{"compound": "PbBeS₂", "space_group": "P3m1, No. 156", "method": "DFT (PBEsol)", "remark": "doubtful", "hole conductivity effective mass (directional harmonic mean) [m₀]": 0.541}